DFT results

crystal	symmetry	case	functional	remark	result
SrRhPtGe₂	I4̄m2, No. 119	-	r2SCAN	-	field gradient Vzz (Pt) -1.04 ×10²¹ V/m²; field gradient's asymmetry (Pt) 0.00
GaAl₂(PO₄)₃	C2, No. 5	hole carriers	HSE06 + spin-orbit coupling	The holes are so heavy that they may hop rather than move in bands, which the calculation assumes	highest power factor over relaxation time (300 K) 10 ×10¹⁰ W/(m K² s); highest power factor over relaxation time (600 K) 11 ×10¹⁰ W/(m K² s); highest power factor over relaxation time (900 K) 11 ×10¹⁰ W/(m K² s)
ScIrAu₂	P4/mmm, No. 123	197Au Mössbauer resonance	r2SCAN	-	quadrupole splitting (Au) 1.79 mm/s; field gradient Vzz (Au) 16.9 ×10²¹ V/m²; field gradient's asymmetry (Au) 0.10
Cd₃Zn₂TeSe₄	Imm2, No. 44	-	HSE06 + spin-orbit coupling	-	undoped conductivity over relaxation time (a, 600 K) 4.3e-05 ×10¹⁸ per Ω m s; undoped conductivity over relaxation time (b, 600 K) 2.7e-05 ×10¹⁸ per Ω m s; undoped conductivity over relaxation time (c, 600 K) 2.9e-05 ×10¹⁸ per Ω m s
Fe₂NbIn	P4/mmm, No. 123	-	r2SCAN + spin-orbit coupling	-	orbital moments (spins along c, Fe) 0.057 μB
rhombohedral LaAlO₃	-	Al-on-La antisite defect	r2SCAN with HSE06 band edges	-	transition level above valence band (0/-1) 4.90 eV; transition level below conduction band (0/-1) 0.41 eV; transition level above valence band (-1/-2) 5.09 eV; transition level below conduction band (-1/-2) 0.22 eV
PtCu₅Zn₆	Cmmm, No. 65	-	r2SCAN	-	field gradient Vzz (Pt) -4.12 ×10²¹ V/m²; field gradient's asymmetry (Pt) 0.56
Ca2AuO2Cl	R-3m	197Au Mössbauer spectrum	r2SCAN	-	quadrupole splitting (Au) -4.78 mm/s; field gradient Vzz (Au) -45.1 ×10²¹ V/m²; field gradient's asymmetry (Au) 0.00